First-principles data

HSE06 + SOC predicts that the junction between ZnxCd1−xSe (x = 0.125) and Zn0.3125Cd0.1875Mg0.5Se, pseudomorphic on Zn0.25Cd0.75Se(001) has a conduction-band offset (Zn0.3125Cd0.1875Mg0.5Se minus Zn0.125Cd0.875Se) of 0.745 eV, a valence-band offset (Zn0.125Cd0.875Se minus Zn0.3125Cd0.1875Mg0.5Se) of 0.335 eV, a computed bandgap of Zn0.125Cd0.875Se of 1.44 eV and a computed bandgap of Zn0.3125Cd0.1875Mg0.5Se of 2.52 eV.

HSE06 + SOC gives the junction between In0.6875Al0.1875Ga0.125As and InxAl1−xAs (x = 0.5625), pseudomorphic on InP(001) a conduction-band offset (In0.5625Al0.4375As minus In0.6875Al0.1875Ga0.125As) of 0.328 eV, a valence-band offset (In0.6875Al0.1875Ga0.125As minus In0.5625Al0.4375As) of 0.170 eV, a computed bandgap of In0.6875Al0.1875Ga0.125As of 0.794 eV and a computed bandgap of In0.5625Al0.4375As of 1.29 eV.

HSE06 + SOC predicts that the junction between GaAs1−xSbx (x = 0.5) and InxAl1−xAs (x = 0.25), pseudomorphic on In0.25Al0.75As(001) has a conduction-band offset (In0.25Al0.75As minus GaAs0.5Sb0.5) of 0.192 eV, a valence-band offset (GaAs0.5Sb0.5 minus In0.25Al0.75As) of 0.919 eV, a computed bandgap of GaAs0.5Sb0.5 of 0.817 eV and a computed bandgap of In0.25Al0.75As of 1.93 eV.

HSE06 + SOC predicts that the junction between InxGa1−xAs (x = 0.9375) and In0.3125Al0.6875As0.75Sb0.25, pseudomorphic on GaSb(001) has a conduction-band offset (In0.3125Al0.6875As0.75Sb0.25 minus In0.9375Ga0.0625As) of 0.903 eV, a valence-band offset (In0.9375Ga0.0625As minus In0.3125Al0.6875As0.75Sb0.25) of -0.0395 eV, a computed bandgap of In0.9375Ga0.0625As of 0.241 eV and a computed bandgap of In0.3125Al0.6875As0.75Sb0.25 of 1.10 eV.

HSE06 + SOC gives the junction between InxAl1−xAs (x = 0.8125) and In0.25Al0.75As0.25Sb0.75, pseudomorphic on In0.25Al0.75As0.25Sb0.75(001) a conduction-band offset (In0.25Al0.75As0.25Sb0.75 minus In0.8125Al0.1875As) of 1.14 eV, a valence-band offset (In0.8125Al0.1875As minus In0.25Al0.75As0.25Sb0.75) of -0.207 eV, a computed bandgap of In0.8125Al0.1875As of 0.502 eV and a computed bandgap of In0.25Al0.75As0.25Sb0.75 of 1.44 eV.

HSE06 + SOC predicts that the junction between InAs1−xPx (x = 0.75) and InxAl1−xAs (x = 0.25), pseudomorphic on InP(001) has a conduction-band offset (In0.25Al0.75As minus InAs0.25P0.75) of 0.636 eV, a valence-band offset (InAs0.25P0.75 minus In0.25Al0.75As) of 0.0233 eV, a computed bandgap of InAs0.25P0.75 of 1.09 eV and a computed bandgap of In0.25Al0.75As of 1.75 eV.

a dielectric-dependent hybrid + SOC gives PbTiO3/KTa0.5Sb0.5O3 on Ba0.5Pb0.5TiO3(001) (remark: this method failed a lab check: barrier for electrons) a conduction-band offset (KTa0.5Sb0.5O3 minus PbTiO3) of 1.15 eV.

a dielectric-dependent hybrid + SOC gives the junction between AgSbO3 and AgNbO3, pseudomorphic on SrTiO3(001) (remark: this method failed a lab check: barrier for electrons) a conduction-band offset (AgNbO3 minus AgSbO3) of 1.37 eV.

HSE06 + SOC predicts that In0.875Ga0.125As/Al0.5625Ga0.4375As0.4375Sb0.5625 on InP(001) has a conduction-band offset (Al0.5625Ga0.4375As0.4375Sb0.5625 minus In0.875Ga0.125As) of 1.19 eV, a valence-band offset (In0.875Ga0.125As minus Al0.5625Ga0.4375As0.4375Sb0.5625) of -0.114 eV, a computed bandgap of In0.875Ga0.125As of 0.369 eV and a computed bandgap of Al0.5625Ga0.4375As0.4375Sb0.5625 of 1.45 eV.

HSE06 + SOC gives the junction between InxAl1−xAs (x = 0.9375) and InxAl1−xSb (x = 0.25), pseudomorphic on In0.25Al0.75Sb(110) (remark: a layer has next to no gap) a conduction-band offset (In0.25Al0.75Sb minus In0.9375Al0.0625As) of 1.64 eV, a valence-band offset (In0.9375Al0.0625As minus In0.25Al0.75Sb) of -0.211 eV, a computed bandgap of In0.9375Al0.0625As of -0.0173 eV and a computed bandgap of In0.25Al0.75Sb of 1.41 eV.

HSE06 + SOC gives In0.5625Ga0.4375As/AlAs on In0.375Al0.625As(001) a conduction-band offset (AlAs minus In0.5625Ga0.4375As) of 0.592 eV, a valence-band offset (In0.5625Ga0.4375As minus AlAs) of 0.521 eV, a computed bandgap of In0.5625Ga0.4375As of 0.625 eV and a computed bandgap of AlAs of 1.74 eV.

HSE06 + SOC gives the junction between Si1−xGex (x = 0.59375) and Si1−xGex (x = 0.46875), pseudomorphic on Si0.75Ge0.25(001) a conduction-band offset (Si0.53125Ge0.46875 minus Si0.40625Ge0.59375) of -0.0458 eV, a valence-band offset (Si0.40625Ge0.59375 minus Si0.53125Ge0.46875) of 0.132 eV, a computed bandgap of Si0.40625Ge0.59375 of 0.834 eV and a computed bandgap of Si0.53125Ge0.46875 of 0.920 eV.

HSE06 + SOC predicts that the junction between InAs and In0.5Al0.5As0.875Sb0.125, pseudomorphic on In0.75Al0.25As(001) has a conduction-band offset (In0.5Al0.5As0.875Sb0.125 minus InAs) of 0.641 eV, a valence-band offset (InAs minus In0.5Al0.5As0.875Sb0.125) of 0.151 eV, a computed bandgap of InAs of 0.316 eV and a computed bandgap of In0.5Al0.5As0.875Sb0.125 of 1.11 eV.

HSE06 + SOC predicts that the junction between InxGa1−xAs (x = 0.5) and In0.25Al0.5625Ga0.1875As, pseudomorphic on In0.375Ga0.625As(001) has a conduction-band offset (In0.25Al0.5625Ga0.1875As minus In0.5Ga0.5As) of 0.621 eV, a valence-band offset (In0.5Ga0.5As minus In0.25Al0.5625Ga0.1875As) of 0.311 eV, a computed bandgap of In0.5Ga0.5As of 0.708 eV and a computed bandgap of In0.25Al0.5625Ga0.1875As of 1.64 eV.

HSE06 + SOC predicts that the junction between In0.8125Ga0.1875As0.875Sb0.125 and AlAs1−xSbx (x = 0.875), pseudomorphic on InAs(001) has a conduction-band offset (AlAs0.125Sb0.875 minus In0.8125Ga0.1875As0.875Sb0.125) of 1.33 eV, a valence-band offset (In0.8125Ga0.1875As0.875Sb0.125 minus AlAs0.125Sb0.875) of -0.00556 eV, a computed bandgap of In0.8125Ga0.1875As0.875Sb0.125 of 0.177 eV and a computed bandgap of AlAs0.125Sb0.875 of 1.50 eV.

HSE06 + SOC gives the junction between InxGa1−xAs (x = 0.3125) and Al0.5Ga0.5As0.375Sb0.625, pseudomorphic on In0.375Al0.625As(001) a conduction-band offset (Al0.5Ga0.5As0.375Sb0.625 minus In0.3125Ga0.6875As) of 0.895 eV, a valence-band offset (In0.3125Ga0.6875As minus Al0.5Ga0.5As0.375Sb0.625) of -0.359 eV, a computed bandgap of In0.3125Ga0.6875As of 0.719 eV and a computed bandgap of Al0.5Ga0.5As0.375Sb0.625 of 1.25 eV.

HSE06 + SOC predicts that the junction between GaAs1−xSbx (x = 0.625) and AlAs, pseudomorphic on In0.1875Ga0.8125As(001) has a conduction-band offset (AlAs minus GaAs0.375Sb0.625) of -0.102 eV, a valence-band offset (GaAs0.375Sb0.625 minus AlAs) of 1.27 eV, a computed bandgap of GaAs0.375Sb0.625 of 0.725 eV and a computed bandgap of AlAs of 1.89 eV.

HSE06 + SOC predicts that the junction between Ge1−xSnx (x = 0.0625) and Si1−xGex (x = 0.625), pseudomorphic on Si0.5Ge0.5(001) has a conduction-band offset (Si0.375Ge0.625 minus Ge0.9375Sn0.0625) of -0.0640 eV, a valence-band offset (Ge0.9375Sn0.0625 minus Si0.375Ge0.625) of 0.521 eV, a computed bandgap of Ge0.9375Sn0.0625 of 0.479 eV and a computed bandgap of Si0.375Ge0.625 of 0.936 eV.

HSE06 + SOC gives GaAs0.3125Sb0.6875/In0.3125Al0.5625Ga0.125As0.4375Sb0.5625 on InP(001) a conduction-band offset (In0.3125Al0.5625Ga0.125As0.4375Sb0.5625 minus GaAs0.3125Sb0.6875) of 0.312 eV, a valence-band offset (GaAs0.3125Sb0.6875 minus In0.3125Al0.5625Ga0.125As0.4375Sb0.5625) of 0.273 eV, a computed bandgap of GaAs0.3125Sb0.6875 of 0.652 eV and a computed bandgap of In0.3125Al0.5625Ga0.125As0.4375Sb0.5625 of 1.24 eV.

HSE06 + SOC predicts that the junction between In0.875Ga0.125As0.4375P0.5625 and InxAl1−xAs (x = 0.25), pseudomorphic on InP(001) has a conduction-band offset (In0.25Al0.75As minus In0.875Ga0.125As0.4375P0.5625) of 0.714 eV, a valence-band offset (In0.875Ga0.125As0.4375P0.5625 minus In0.25Al0.75As) of 0.101 eV, a computed bandgap of In0.875Ga0.125As0.4375P0.5625 of 0.939 eV and a computed bandgap of In0.25Al0.75As of 1.75 eV.

HSE06 + SOC gives the junction between Si1−xGex (x = 0.0625) and Si0.65625Ge0.28125Sn0.0625, pseudomorphic on Si0.75Ge0.25(001) a conduction-band offset (Si0.65625Ge0.28125Sn0.0625 minus Si0.9375Ge0.0625) of 0.187 eV, a valence-band offset (Si0.9375Ge0.0625 minus Si0.65625Ge0.28125Sn0.0625) of -0.352 eV, a computed bandgap of Si0.9375Ge0.0625 of 0.978 eV and a computed bandgap of Si0.65625Ge0.28125Sn0.0625 of 0.813 eV.

HSE06 + SOC predicts that the junction between InxAl1−xP (x = 0.625) and Zn0.75Mg0.25Se0.875Te0.125, pseudomorphic on GaAs(110) (remark: this method failed a lab check: barrier for electrons) has a conduction-band offset (Zn0.75Mg0.25Se0.875Te0.125 minus In0.625Al0.375P) of -0.0446 eV.

HSE06 + SOC gives the junction between ZnxCd1−xSe (x = 0.3125) and Zn0.5Mg0.5Se0.875Te0.125, pseudomorphic on InP(001) a conduction-band offset (Zn0.5Mg0.5Se0.875Te0.125 minus Zn0.3125Cd0.6875Se) of 0.835 eV, a valence-band offset (Zn0.3125Cd0.6875Se minus Zn0.5Mg0.5Se0.875Te0.125) of 0.157 eV, a computed bandgap of Zn0.3125Cd0.6875Se of 1.56 eV and a computed bandgap of Zn0.5Mg0.5Se0.875Te0.125 of 2.55 eV.

HSE06 + SOC gives the junction between Si1−xGex (x = 0.90625) and GaAs1−xSbx (x = 0.25), pseudomorphic on GaAs(110) (remark: this method failed a lab check: barrier for electrons) a conduction-band offset (GaAs0.75Sb0.25 minus Si0.09375Ge0.90625) of 0.0670 eV.

HSE06 + SOC predicts that the junction between InxGa1−xAs (x = 0.625) and In0.5Al0.375Ga0.125As, pseudomorphic on InP(001) has a conduction-band offset (In0.5Al0.375Ga0.125As minus In0.625Ga0.375As) of 0.435 eV, a valence-band offset (In0.625Ga0.375As minus In0.5Al0.375Ga0.125As) of 0.224 eV, a computed bandgap of In0.625Ga0.375As of 0.536 eV and a computed bandgap of In0.5Al0.375Ga0.125As of 1.19 eV.

a dielectric-dependent hybrid + SOC gives β-Al0.25In0.5Ga1.25O3/β-Al0.5In0.5GaO3 on β-Ga2O3(010) a conduction-band offset (β-Al0.5In0.5GaO3 minus β-Al0.25In0.5Ga1.25O3) of 0.172 eV, a computed bandgap of β-Al0.25In0.5Ga1.25O3 of 4.58 eV and a computed bandgap of β-Al0.5In0.5GaO3 of 4.69 eV.

HSE06 + SOC predicts that Zn0.125Cd0.875Se/MgSe0.875Te0.125 on Zn0.25Cd0.75Se(001) has a conduction-band offset (MgSe0.875Te0.125 minus Zn0.125Cd0.875Se) of 1.19 eV, a valence-band offset (Zn0.125Cd0.875Se minus MgSe0.875Te0.125) of 0.456 eV, a computed bandgap of Zn0.125Cd0.875Se of 1.44 eV and a computed bandgap of MgSe0.875Te0.125 of 3.08 eV.

HSE06 + SOC predicts that the junction between InxGa1−xAs (x = 0.625) and In0.375Al0.625As0.5625Sb0.4375, pseudomorphic on InP(001) has a conduction-band offset (In0.375Al0.625As0.5625Sb0.4375 minus In0.625Ga0.375As) of 0.949 eV, a valence-band offset (In0.625Ga0.375As minus In0.375Al0.625As0.5625Sb0.4375) of -0.213 eV, a computed bandgap of In0.625Ga0.375As of 0.536 eV and a computed bandgap of In0.375Al0.625As0.5625Sb0.4375 of 1.27 eV.

HSE06 + SOC predicts that the junction between InxGa1−xAs (x = 0.6875) and Al0.625Ga0.375As0.75Sb0.25, pseudomorphic on In0.25Ga0.75As(001) has a conduction-band offset (Al0.625Ga0.375As0.75Sb0.25 minus In0.6875Ga0.3125As) of 0.992 eV, a valence-band offset (In0.6875Ga0.3125As minus Al0.625Ga0.375As0.75Sb0.25) of 0.129 eV, a computed bandgap of In0.6875Ga0.3125As of 0.505 eV and a computed bandgap of Al0.625Ga0.375As0.75Sb0.25 of 1.62 eV.

HSE06 + SOC gives the junction between Si1−xGex (x = 0.0625) and Si1−xGex (x = 0.40625), pseudomorphic on Si0.625Ge0.375(001) a conduction-band offset (Si0.59375Ge0.40625 minus Si0.9375Ge0.0625) of 0.301 eV, a valence-band offset (Si0.9375Ge0.0625 minus Si0.59375Ge0.40625) of -0.210 eV, a computed bandgap of Si0.9375Ge0.0625 of 0.892 eV and a computed bandgap of Si0.59375Ge0.40625 of 0.984 eV.

HSE06 + SOC predicts that the junction between In0.0625Ga0.9375As0.625Sb0.375 and AlAs, pseudomorphic on GaAs(001) has a conduction-band offset (AlAs minus In0.0625Ga0.9375As0.625Sb0.375) of 0.0201 eV, a valence-band offset (In0.0625Ga0.9375As0.625Sb0.375 minus AlAs) of 1.18 eV, a computed bandgap of In0.0625Ga0.9375As0.625Sb0.375 of 0.772 eV and a computed bandgap of AlAs of 1.97 eV.

a dielectric-dependent hybrid + SOC predicts that the junction between β-Ga2O3 and β-AlInxGa1−xO3 (x = 0.25), pseudomorphic on β-Ga2O3(010) has a conduction-band offset (β-AlIn0.25Ga0.75O3 minus β-Ga2O3) of 0.623 eV, a computed bandgap of β-Ga2O3 of 5.04 eV and a computed bandgap of β-AlIn0.25Ga0.75O3 of 5.73 eV.